DFT results

Task: estimate the PBE+D3(BJ) result for Janus SnSSe (P3m1) (+1.5% biaxial strain in the (0001) plane).
Answer: cell parameter a 3.810 Å, lattice constant c 5.814 Å, density 5.219 g/cm3, mean nearest-neighbor separation 2.659 Å, shortest Se–neighbor distance in the first coordination shell 2.714 Å and longest Se–neighbour distance in the first coordination sphere 2.714 Å

Task: estimate the DFT (r2SCAN) result for AlTa4C3 MAX phase (+2.4% (0001) biaxial strain) (remark: doubtful).
Answer: elastic strain energy 22.64 meV per atom

Q: What does DFT (r2SCAN) give for SrCaTi2O6 (I-42m) (-2.4% biaxial strain in the (001) plane)?
A: The frequency of the lowest Γ-point optical mode (negative values denote imaginary frequencies) is -109.5 1/cm, the average high-frequency dielectric constant is 5.638, the orientationally averaged refractive index in the long-wavelength limit is 2.374 and the Δn (n_e − n_o) is -0.026.

Q: What does PBE+U give for monoclinic FeMnIn2O6 (P21/c)?
A: The average volume per atom is 11 Å³ per atom.